Compound, Theory, Remark, Result
Cu₃TaSe₄ (110)/rhombohedral LaAlO₃ (101̄4) junction, r2SCAN+rVV10, -, work of separation 0.77 J/m²; interfacial dipole shift 1.67 eV
NbP (001)/LaPd₃ (100) junction, r2SCAN+rVV10, the work of separation and contact potential missed their lab checks, work of separation 2.96 J/m²; ΔΦ (NbP relative to LaPd₃) -0.23 eV
Al3Sc(111) on TiO2(110) (rutile structure), r2SCAN+rVV10, this method failed its lab check, "work of separation 1.62 J/m²; effective work of adhesion min(W_sep, 2γ_metal) 1.62 J/m²; Young contact angle θY 86 °"
TaAs (001)/Ag (111) junction, r2SCAN+rVV10, the work of separation and contact potential missed their lab checks, work of separation 1.24 J/m²; ΔΦ (TaAs relative to Ag) -0.12 eV
Y₃Al₅O₁₂ (110)/tetragonal GeO₂ (100) junction, r2SCAN+rVV10, -, work of separation 0.61 J/m²; interfacial dipole shift -0.01 eV
SiO₂ (101) (P4₃2₁2)/perovskite CaSnO₃ (001) junction, r2SCAN+rVV10, -, work of separation 1.81 J/m²; interfacial dipole shift 1.20 eV
YIr₂ (111)/BaCO₃ (100) junction, r2SCAN+rVV10, this method failed a lab check: work of separation, work of separation 1.12 J/m²
cubic C (110)/Pb₃O₄ (100) junction, r2SCAN+rVV10, -, work of separation 1.88 J/m²; interfacial dipole shift -0.04 eV
stack of two ZnAl₂S₄ monolayers, r2SCAN+rVV10, this method failed a lab check: work of separation, work of separation 0.258 J/m²
Cu₃TaSe₄ (100)/Sr₃P₄ (110) junction, r2SCAN+rVV10, -, work of separation 0.69 J/m²
"I-42d MgGeAs2(101) on I-42d AgGaSe2(101), fit 2", r2SCAN+rVV10, -, work of separation 0.78 J/m²; potential step due to the interface dipole -0.63 eV
NbP (001)/rhombohedral InSe (0001) junction, r2SCAN+rVV10, this method failed a lab check: work of separation, work of separation 0.34 J/m²
Mg (101̄0)/Pt₂Ge₃ (100) junction, r2SCAN+rVV10, -, work of separation 2.17 J/m²; ΔΦ (Mg relative to Pt₂Ge₃) -0.91 eV
Zn₂SnO₄ (001) [spinel (100)]/Cu₂CdSiTe₄ (001) junction, r2SCAN+rVV10, -, work of separation 0.83 J/m²; interfacial dipole shift -0.26 eV
P4/mmm FePt(101) on Pn-3m SiC2N4(111), r2SCAN+rVV10, this method failed a lab check: work of separation, work of separation 0.90 J/m²
P-62m Pd2Si(10-10) on F-43m GaAs(110), r2SCAN+rVV10, this method failed a lab check: work of separation, work of separation 1.52 J/m²